Calculated properties

Compound  System  Theory  Remark  Result
the reaction cyclo[CCH(O)CCHCHCH]* → CCHCHCHCCHO* on Mo(111)  -  harmonic transition-state theory on r²SCAN+rVV10//rev-vdW-DF2  the same calculation in rev-vdW-DF2 missed its lab check on barriers  decadic logarithm of the forward rate coefficient in s⁻¹ at 200 °C 4.2; decadic logarithm of the forward rate coefficient in s⁻¹ at 300 °C 5.8; decadic logarithm of the forward rate coefficient in s⁻¹ at 400 °C 7.0; log10(k$_{rev}$/s⁻¹) at 300 °C 0.6
TaN(10$\bar{1}$1) surface reaction Ta(CH$_3$O)$_3$(NH$_3$)* → Ta(CH$_3$O)$_3$(NH$_2$)* + H* (ε phase, N-terminated slab)  -  harmonic transition-state theory on RPBE//rev-vdW-DF2  -  decadic logarithm of the forward rate coefficient in s⁻¹ at 200 °C 13.0; decadic logarithm of the forward rate coefficient in s⁻¹ at 300 °C 13.1; decadic logarithm of the forward rate coefficient in s⁻¹ at 400 °C 13.1; log₁₀(k_−1/s⁻¹), reverse step, per site with θ = 1 for each reacting adsorbate, T = 300 °C -4.8
the reaction SiBrCl3* → SiCl3* + Br* on Si-terminated NbSi2(10-12)  -  harmonic transition-state theory on RPBE//rev-vdW-DF2  the reactant is unbound in this method, so this means little  decadic logarithm of the forward rate coefficient in s⁻¹ at 200 °C 5.9; decadic logarithm of the forward rate coefficient in s⁻¹ at 300 °C 7.1; decadic logarithm of the forward rate coefficient in s⁻¹ at 400 °C 7.9
the reaction SiF2CH3* → SiFCH3* + F* on Ru/Si-terminated CsCl-type RuSi(110)  -  harmonic transition-state theory on rev-vdW-DF2  this method missed its lab check on barriers  decadic logarithm of the forward rate coefficient in s⁻¹ at 200 °C 4.7; decadic logarithm of the forward rate coefficient in s⁻¹ at 300 °C 6.1; decadic logarithm of the forward rate coefficient in s⁻¹ at 400 °C 7.1; log₁₀(k_−1/s⁻¹), reverse step, per site with θ = 1 for each reacting adsorbate, T = 300 °C 10.8
reaction Ru(CH2CHCH2)2(cod)* + O* → Ru(CH2CHCH2)(CH2CHCH)(cod)* + OH* on Ru(0001)  cod: 1,5-cyclooctadiene  harmonic transition-state theory on optB88-vdW//rev-vdW-DF2  the same calculation in rev-vdW-DF2 missed its lab check on barriers; a lower path, on which other bonds change too, may exist  200 °C forward rate constant per site at unit coverages, log10(k/s⁻¹) 0.4; 300 °C forward rate constant per site at unit coverages, log10(k/s⁻¹) 2.7; 400 °C forward rate constant per site at unit coverages, log10(k/s⁻¹) 4.3; log₁₀(k_−1/s⁻¹), reverse step, per site with θ = 1 for each reacting adsorbate, T = 300 °C -12.4
ZnCl$_2$* → ZnCl* + Cl* on Ir(111)  -  harmonic transition-state theory on optB88-vdW//rev-vdW-DF2  the same calculation in rev-vdW-DF2 missed its lab check on barriers  decadic logarithm of the forward rate coefficient in s⁻¹ at 200 °C 12.0; decadic logarithm of the forward rate coefficient in s⁻¹ at 300 °C 12.2; decadic logarithm of the forward rate coefficient in s⁻¹ at 400 °C 12.4; log₁₀(k_−1/s⁻¹), reverse step, per site with θ = 1 for each reacting adsorbate, T = 300 °C 10.9; log₁₀ of the surface reaction probability per collision from the gas phase at 300 °C 0.0
reaction TaH(CH$_3$)$_3$Cl* + H* → Ta(CH$_3$)$_3$Cl* + H$_2$* on Al-terminated Al$_3$Ta(110)  -  harmonic transition-state theory on rev-vdW-DF2  this method missed its lab check on barriers; the saddle is only one stage's, and another may be higher; DFT didn't follow the whole path  200 °C forward rate constant per site at unit coverages, log10(k/s⁻¹) 3.5; 300 °C forward rate constant per site at unit coverages, log10(k/s⁻¹) 5.2; 400 °C forward rate constant per site at unit coverages, log10(k/s⁻¹) 6.4; log₁₀(k_−1/s⁻¹), reverse step, per site with θ = 1 for each reacting adsorbate, T = 300 °C 1.4
Ta(CH$_3$)$_3$Cl$_2$* → Ta(CH$_3$)$_2$Cl$_2$* + CH$_3$* on Si-terminated TaSi$_2$(10$\bar{1}$2)  -  harmonic transition-state theory on RPBE//rev-vdW-DF2  the reactant is unbound in this method, so this means little  decadic logarithm of the forward rate coefficient in s⁻¹ at 200 °C 10.1; decadic logarithm of the forward rate coefficient in s⁻¹ at 300 °C 10.7; decadic logarithm of the forward rate coefficient in s⁻¹ at 400 °C 11.1
I atom transfer from adsorbed AlH$_3$I to the Al-terminated Al$_3$Ti(110) surface, leaving AlH$_3$*  -  harmonic transition-state theory on r²SCAN+rVV10//rev-vdW-DF2  the same calculation in rev-vdW-DF2 missed its lab check on barriers  decadic logarithm of the forward rate coefficient in s⁻¹ at 200 °C 9.2; decadic logarithm of the forward rate coefficient in s⁻¹ at 300 °C 9.8; decadic logarithm of the forward rate coefficient in s⁻¹ at 400 °C 10.1; log₁₀(k_−1/s⁻¹), reverse step, per site with θ = 1 for each reacting adsorbate, T = 300 °C 9.9
CNH$_2$* dissociation into NH$_2$* and C* on the Al-terminated RuAl(100) surface  -  harmonic transition-state theory on RPBE//rev-vdW-DF2  -  decadic logarithm of the forward rate coefficient in s⁻¹ at 200 °C 7.5; decadic logarithm of the forward rate coefficient in s⁻¹ at 300 °C 8.6; decadic logarithm of the forward rate coefficient in s⁻¹ at 400 °C 9.4; log₁₀(k_−1/s⁻¹), reverse step, per site with θ = 1 for each reacting adsorbate, T = 300 °C -0.2
splitting of surface-bound HF into adsorbed fluorine and hydrogen atoms on Si-terminated CoSi$_2$(111)  -  harmonic transition-state theory on RPBE//rev-vdW-DF2  -  decadic logarithm of the forward rate coefficient in s⁻¹ at 200 °C 7.9; decadic logarithm of the forward rate coefficient in s⁻¹ at 300 °C 8.6; decadic logarithm of the forward rate coefficient in s⁻¹ at 400 °C 9.0; log₁₀(k_−1/s⁻¹), reverse step, per site with θ = 1 for each reacting adsorbate, T = 300 °C 0.6; log₁₀ of the surface reaction probability per collision from the gas phase at 300 °C -4.7
H atom transfer from adsorbed CH$_3$C(CH$_3$)N to the Si-terminated NiSi$_2$(111) surface, leaving CH$_3$C(CH$_2$)N*  -  harmonic transition-state theory on rev-vdW-DF2  this method missed its lab check on barriers  decadic logarithm of the forward rate coefficient in s⁻¹ at 200 °C 1.1; decadic logarithm of the forward rate coefficient in s⁻¹ at 300 °C 3.0; decadic logarithm of the forward rate coefficient in s⁻¹ at 400 °C 4.3; log₁₀(k_−1/s⁻¹), reverse step, per site with θ = 1 for each reacting adsorbate, T = 300 °C 3.8